Simulation summary

| Compound | Space group | Case | Functional | Remark | Orbital MR (B ⊥ I, Bλ = 100 T nm, three-axis average) [%] | Orbital MR (B ⊥ I, Bλ = 1000 T nm, three-axis average) [%] | Three-axis-averaged longitudinal orbital magnetoresistance at Bλ = 100 T·nm [%] | Three-axis-averaged longitudinal orbital magnetoresistance at Bλ = 1000 T·nm [%] |
|---|---|---|---|---|---|---|---|---|
| half-Heusler AgMgSb | - | r2SCAN-relaxed structure | HSE06 + Boltzmann transport with a constant mean free path | not checked against measurements; without dispersion, so weakly bound layers or chains may lie too far apart | 2.2 | 86 | 1.5 | 22 |
| Al3La5Ni2 | Cmcm, #63 | r²SCAN geometry, b < c < a setting | r2SCAN+SOC + Boltzmann transport with a constant mean free path | not checked against measurements | 4.1 | 81 | 1.8 | 31 |
| Cr3Si-type Nb3Pt | - | r2SCAN-relaxed structure | PBEsol + Boltzmann transport with a constant mean free path | not checked against measurements; the lattice has imaginary phonons at 295 K in one or more functionals | 4.2 | 81 | 1.6 | 24 |
| CdPt2Zn | P4/mmm, #123 | r2SCAN-relaxed structure | PBEsol + Boltzmann transport with a constant mean free path | not checked against measurements | 0.64 | 22 | 0.15 | 2.2 |
| LaPd2Sb2 | P4/nmm, #129 | r2SCAN-relaxed structure | r2SCAN + Boltzmann transport with a constant mean free path | not checked against measurements | 4.4 | 92 | 1.7 | 20 |
| AsPtSr | P6_3/mmc, #194 | r2SCAN-relaxed structure | r2SCAN+SOC + Boltzmann transport with a constant mean free path | not checked against measurements | 0.60 | 34 | 0.15 | 2.9 |
| Al2CaGa2 | I4/mmm, #139 | r2SCAN-relaxed structure | LAK + Boltzmann transport with a constant mean free path | not checked against measurements | 4.3 | 75 | 2.3 | 25 |
| ScAgSn | P-62m | r2SCAN structure | r2SCAN + Boltzmann transport with a constant mean free path | not checked against measurements | 1.5 | 70 | 0.45 | 11 |
| Ba | Cmcm, #63 | r2SCAN-relaxed structure, a < c < b | LAK + Boltzmann transport with a constant mean free path | not checked against measurements; the structure isn't fully relaxed; the lattice has imaginary phonons at 295 K in one or more functionals | 2.3 | 74 | 0.53 | 10 |
| SnMo6Se8 | R-3 | r2SCAN structure | LAK + Boltzmann transport with a constant mean free path | not checked against measurements | 2.4 | 74 | 1.0 | 18 |
| Al2H2Sr | P-3m1, #164 | r2SCAN-relaxed structure | r2SCAN + Boltzmann transport with a constant mean free path | not checked against measurements | 2.4 | 150 | 0.75 | 24 |
| IrTe2 | C2, #5 | r²SCAN meta-GGA geometry, axes labelled c, a, b from longest to shortest | r2SCAN+SOC + Boltzmann transport with a constant mean free path | not checked against measurements; without dispersion, so weakly bound layers or chains may lie too far apart | 4.1 | 150 | 2.4 | 44 |
| 1T-RhTe2 | P-3m1 | r2SCAN structure | HSE06 + Boltzmann transport with a constant mean free path | not checked against measurements; without dispersion, so weakly bound layers or chains may lie too far apart | 0.58 | 21 | 0.43 | 20 |
| LaNi | Cmcm | r2SCAN structure, axes a < c < b | r2SCAN + Boltzmann transport with a constant mean free path | not checked against measurements | 1.5 | 30 | 0.99 | 19 |
| 1H-CaAlSi | P-6m2 | r2SCAN structure | PBEsol + Boltzmann transport with a constant mean free path | not checked against measurements | 0.48 | 20 | 0.27 | 13 |
| Au7Rb4Sn2 | R-3m, #166 | r2SCAN-relaxed structure | PBEsol + Boltzmann transport with a constant mean free path | not checked against measurements | 2.4 | 51 | 1.5 | 34 |
| dhcp La | P63/mmc | r2SCAN structure | r2SCAN + Boltzmann transport with a constant mean free path | not checked against measurements; the structure isn't fully relaxed; the lattice has imaginary phonons at 295 K in one or more functionals | 4.2 | 65 | 2.3 | 32 |
| L12 Rh3V | - | r2SCAN-relaxed structure | LAK + Boltzmann transport with a constant mean free path | not checked against measurements | 0.41 | 23 | 0.050 | 1.3 |
| Pt7Cu | Fm-3m | r2SCAN structure | r2SCAN+SOC + Boltzmann transport with a constant mean free path | not checked against measurements | 2.7 | 54 | 1.6 | 37 |
| Zr2Ga3 | Fdd2 | r2SCAN structure, axes c < a < b | r2SCAN + Boltzmann transport with a constant mean free path | not checked against measurements | 1.2 | 36 | 0.46 | 13 |
| AuCaGa | Pnma, #62 | r²SCAN meta-GGA geometry, axes labelled c, a, b from longest to shortest | PBEsol + Boltzmann transport with a constant mean free path | not checked against measurements | 3.0 | 54 | 1.3 | 23 |
| AgSbTe2 | P4/mmm, #123 | r2SCAN-relaxed structure | r2SCAN + Boltzmann transport with a constant mean free path | not checked against measurements; without dispersion, so weakly bound layers or chains may lie too far apart; the lattice has imaginary phonons at 295 K in one or more functionals | 6.3 | 190 | 2.4 | 43 |
| ZrCu5 | F-43m | r2SCAN structure | r2SCAN+SOC + Boltzmann transport with a constant mean free path | not checked against measurements | 0.76 | 28 | 0.38 | 8.6 |
| LuNi4P2 | P4_2/mnm, #136 | r2SCAN-relaxed structure | r2SCAN+SOC + Boltzmann transport with a constant mean free path | not checked against measurements | 3.8 | 80 | 1.3 | 18 |